Computed values

* barium ruthenium silicide (BaRu2Si2) (space group Fddd), (111) face: r2SCAN electron work function 2.82 eV
* L21 Ni2NbAl (111) surface, non-spin-polarized: r2SCAN electron work function 4.58 eV
* potassium fluoride (K2F) (space group P-3m1), (0001) face: r2SCAN electron work function 3.06 eV
* Sc-Rh-In compound ScRh2In (space group Fm-3m), (210) face: r2SCAN electron work function 3.83 eV
* YMnCo4 (space group P-6m2), (11-21) surface: r2SCAN electron work function 3.90 eV
* calcium rhodium arsenide (CaRh2As2) (space group I4/mmm), (103) face: r2SCAN electron work function 3.97 eV
* hafnium iridium boride (Hf5Ir3B) (space group P6_3/mcm), (10-11) face: PBEsol electron work function 3.75 eV
* Y2TaC2 (space group P-3m1), (01-14) surface: r2SCAN+D4 electron work function 3.36 eV
* Rb3Au7 (space group Cmmm), (201) surface: r2SCAN electron work function 2.94 eV
* Ta-Ir-Al compound Ta2IrAl3 (space group P6_3/mmc), (11-20) face: PBEsol electron work function 4.04 eV
* Zr-Os-Ir compound Zr6Os2Ir (space group I4/mmm), (001) face: r2SCAN electron work function 4.14 eV
* platinum silicide (PtSi2) (space group Fm-3m), (210) face: r2SCAN electron work function 4.94 eV